DFT results

crystal; system; method; remark; infrared band strength per cell for out-of-plane polarisation [km/mol]
amorphous SiO₂ surface model (OH coverage = 4.1 nm⁻²); band of the umbrella of CH3 bonded to O (3 modes per cell) at the reacting site before the step O-H* + O-Hf(OMe)3* → (O)2Hf(OMe)2* + MeOH (earlier: Hf(OMe)4 monomer binds at O-H and loses OMe as MeOH), 1.5 nm² surface cell; r2SCAN+rVV10; "not checked against measurements; one small patch, and a learned potential made the glass"; 1.2